{"compound": "Cl substituting for Si at the Σ5 (310)[001] symmetric tilt grain boundary in fluorite NiSi2", "system": "substituting for Si 0.2 Å from the boundary plane, one solute atom per 0.92 nm²", "method": "r²SCAN", "remark": "not checked against measurements", "energy change on moving the solute from a substitutional site in bulk NiSi₂ to the segregation site [eV]": -1.76}
{"compound": "In-Ga-Zn oxide (amorphous, 4:2:3 metal atomic ratio)", "system": "O atom (bonded to 2 In and 2 Zn; 3.25 Å from the defect) at interstitial H (charge +1; as a hydroxyl; nearest metals Zn at 2.4 Å, In at 2.5 Å, Zn at 2.5 Å, In at 2.6 Å and In at 2.6 Å)", "method": "LAK on r²SCAN geometries", "remark": "such values missed their lab check; a learned potential made the glass", "C_Q(¹⁷O) [MHz]": 2.56}